Computed values

formula  space group  functional  result  experiment
beryllium silicon nitride  P3m1  DFT (PBE)  density 3.157 g/cm³; mean distance to the nearest neighbour 1.730 Å; lattice constant a 2.894 Å; lattice constant c 4.722 Å; shortest distance from Be to another atom 1.743 Å  BeSiN2 (wurtzite, P63mc): density 3.12 g/cm³ (pycnometric)
In2GaTlTe6  P-6m2  DFT (PBEsol)  density 6.208 g/cm³; mean distance to the nearest neighbour 2.862 Å; lattice constant a 4.673 Å; lattice constant c 17.95 Å; mean distance from the Tl site to its 5 nearest neighbours 2.899 Å  -